a-InGaZnO₄ (low density, 5.24 g/cc), In atom (bonded to 4 O; 3.73 Å from the defect) at an O vacancy holding one H (charge +1; as H on metal; the missing O was bonded to 1 In and 2 Zn; nearest metals In at 1.9 Å, Zn at 2.2 Å, Zn at 2.3 Å, Zn at 3.3 Å and In at 4.1 Å)
functional: DFT (r2SCAN)
remark: such values missed their lab check, which had only other elements; a learned potential made the glass; includes a lasting rearrangement of the glass
¹¹⁵In quadrupole coupling C_Q (eQV_zz/h): -207 MHz
electric-field-gradient (EFG) asymmetry η: 0.67

amorphous In-Ga-Zn oxide (In:Ga:Zn = 3:1:1), In atom (bonded to 5 O at 2.07 to 2.26 Å), defect-free, quenched sample 4
functional: LAK on r2SCAN geometries
remark: such values missed their lab check, which had only other elements; a learned potential made the glass
¹¹⁵In quadrupole coupling C_Q (eQV_zz/h): -144 MHz

amorphous indium gallium zinc oxide with an atomic ratio of In:Ga:Zn = 4:2:3, In atom (bonded to 6 O at 2.11 to 2.32 Å), quenched sample no. 5, free of defects
functional: LAK on r2SCAN geometries
remark: such values missed their lab check, which had only other elements; a learned potential made the glass
¹¹⁵In quadrupole coupling C_Q (eQV_zz/h): -132 MHz

amorphous indium gallium zinc oxide with an atomic ratio of In:Ga:Zn = 3:1:2, In atom (neighbours O at 2.09, 2.12, 2.15, 2.20 and 2.32 Å; nearest metal Zn at 2.86 Å; 3.5 Å from the defect) at interstitial H (charge +1; as a hydroxyl; nearest metals Zn at 2.3 Å, Zn at 2.5 Å, Zn at 2.5 Å, In at 2.6 Å and In at 2.7 Å)
functional: DFT (r2SCAN)
remark: such values missed their lab check, which had only other elements; a learned potential made the glass
¹¹⁵In quadrupole coupling C_Q (eQV_zz/h): -168 MHz
electric-field-gradient (EFG) asymmetry η: 0.20

amorphous In2O3, In atom (neighbours O at 2.08, 2.13, 2.17 and 2.24 Å; H at 1.89 Å; nearest metal In at 3.17 Å; 1.88 Å from the defect) at an O vacancy holding one H (charge +1; as H on metal; the missing O was bonded to 3 In; nearest metals In at 1.9 Å, In at 2.0 Å, In at 2.9 Å, In at 3.6 Å and In at 3.7 Å)
functional: LAK on r2SCAN geometries
remark: such values missed their lab check, which had only other elements; a learned potential made the glass
¹¹⁵In quadrupole coupling C_Q (eQV_zz/h): -58 MHz
electric-field-gradient (EFG) asymmetry η: 0.40

amorphous indium gallium zinc oxide with an atomic ratio of In:Ga:Zn = 10:1:1, In atom (bonded to 4 O; to 5 O without the defect; 2.58 Å from the defect) at an O vacancy (charge +2; the missing O was bonded to 3 In; nearest metals In at 2.4 Å, In at 2.6 Å, In at 2.9 Å, In at 2.9 Å and Zn at 3.2 Å)
functional: DFT (r2SCAN)
remark: such values missed their lab check, which had only other elements; a learned potential made the glass
¹¹⁵In quadrupole coupling C_Q (eQV_zz/h): -317 MHz
electric-field-gradient (EFG) asymmetry η: 0.69

amorphous ternary oxide containing indium and gallium in a mole ratio of 3 to 1, In atom (with a share of the trapped electrons; neighbours O at 2.11, 2.20, 2.24 and 2.31 Å; nearest metal In at 2.71 Å; 4.65 Å from the defect) at an O vacancy holding one H (charge -1; as H on metal; the missing O was bonded to 2 In and 2 Ga; nearest metals Ga at 2.0 Å, In at 2.2 Å, In at 2.4 Å, Ga at 2.5 Å and Ga at 3.3 Å)
functional: LAK on r2SCAN geometries
remark: such values missed their lab check, which had only other elements; a learned potential made the glass; it may ionize in a larger cell; metals trap two of the electrons, and in HSE06 such forms are almost never as stable as charge +1; includes a lasting rearrangement of the glass
¹¹⁵In quadrupole coupling C_Q (eQV_zz/h): -328 MHz
electric-field-gradient (EFG) asymmetry η: 0.23

amorphous indium gallium zinc oxide with an atomic ratio of In:Ga:Zn = 5:1:3, In atom (bonded to 6 O; 3.86 Å from the defect) at an O vacancy (charge +2; the missing O was bonded to 3 In; nearest metals In at 2.1 Å, In at 2.4 Å, In at 2.5 Å, Ga at 3.1 Å and Zn at 3.5 Å)
functional: DFT (r2SCAN)
remark: such values missed their lab check, which had only other elements; a learned potential made the glass
¹¹⁵In quadrupole coupling C_Q (eQV_zz/h): 218 MHz
electric-field-gradient (EFG) asymmetry η: 0.53

amorphous In-Ga-Zn oxide (In:Ga:Zn = 1:2:1), In atom (with a share of the trapped electrons; neighbours O at 2.12, 2.17, 2.26 and 2.28 Å; nearest metal Ga at 2.64 Å; 1.74 Å from the defect) at an O vacancy (charge 0; the missing O was bonded to 1 In and 2 Ga; nearest metals Ga at 1.4 Å, In at 1.7 Å, Ga at 2.9 Å, Zn at 3.3 Å and Ga at 3.4 Å)
functional: HSE06 on r2SCAN geometries
remark: such values missed their lab check, which had only other elements; a learned potential made the glass
¹¹⁵In quadrupole coupling C_Q (eQV_zz/h): -365 MHz
electric-field-gradient (EFG) asymmetry η: 0.36

amorphous indium gallium zinc oxide with an atomic ratio of In:Ga:Zn = 4:1:1, In atom (bonded to 5 O at 2.10 to 2.29 Å), quenched sample no. 4, free of defects
functional: r2SCAN with semicore states
remark: such values missed their lab check, which had only other elements; a learned potential made the glass
¹¹⁵In quadrupole coupling C_Q (eQV_zz/h): 262 MHz

amorphous In-Ga-Zn oxide (In:Ga:Zn = 2:1:2), In atom (bonded to 5 O at 2.05 to 2.33 Å), defect-free, quenched sample 3
functional: LAK on r2SCAN geometries
remark: such values missed their lab check, which had only other elements; a learned potential made the glass
¹¹⁵In quadrupole coupling C_Q (eQV_zz/h): -288 MHz

amorphous indium gallium zinc oxide with an atomic ratio of In:Ga:Zn = 2:1:1, In atom (bonded to 6 O at 2.15 to 2.27 Å), quenched sample no. 1, free of defects
functional: r2SCAN with semicore states
remark: such values missed their lab check, which had only other elements; a learned potential made the glass
¹¹⁵In quadrupole coupling C_Q (eQV_zz/h): -169 MHz

amorphous In-Ga oxide (In:Ga = 1:1), In atom (bonded to 6 O at 2.10 to 2.27 Å), defect-free, quenched sample 1
functional: LAK on r2SCAN geometries
remark: such values missed their lab check, which had only other elements; a learned potential made the glass
¹¹⁵In quadrupole coupling C_Q (eQV_zz/h): 181 MHz

amorphous In-Ga-Zn oxide (In:Ga:Zn = 1:1:2), In atom (bonded to 6 O; 3.39 Å from the defect) at interstitial H (charge -1; as H on metal; nearest metals Ga at 1.7 Å, In at 1.9 Å, Zn at 2.7 Å, In at 3.1 Å and Zn at 3.2 Å)
functional: HSE06 on r2SCAN geometries
remark: such values missed their lab check, which had only other elements; a learned potential made the glass; usually not the lowest form at this charge; the sign means little, as η is near 1
¹¹⁵In quadrupole coupling C_Q (eQV_zz/h): -267 MHz

amorphous ternary oxide containing indium and zinc in a mole ratio of 1 to 1, In atom (bonded to 6 O; 3.38 Å from the defect) at an O vacancy (charge +2; the missing O was bonded to 4 In; nearest metals In at 2.1 Å, In at 2.3 Å, In at 2.3 Å, In at 2.6 Å and Zn at 3.0 Å)
functional: DFT (r2SCAN)
remark: such values missed their lab check, which had only other elements; a learned potential made the glass
¹¹⁵In quadrupole coupling C_Q (eQV_zz/h): 121 MHz
electric-field-gradient (EFG) asymmetry η: 0.80

amorphous indium gallium zinc oxide with an atomic ratio of In:Ga:Zn = 5:1:6, In atom (bonded to 6 O; 3.59 Å from the defect) at an O vacancy (charge 0; the missing O was bonded to 1 In and 3 Zn; nearest metals In at 1.5 Å, Zn at 1.8 Å, Zn at 1.9 Å, Zn at 2.6 Å and Zn at 3.0 Å)
functional: DFT (r2SCAN)
remark: such values missed their lab check, which had only other elements; a learned potential made the glass
¹¹⁵In quadrupole coupling C_Q (eQV_zz/h): 240 MHz
electric-field-gradient (EFG) asymmetry η: 0.47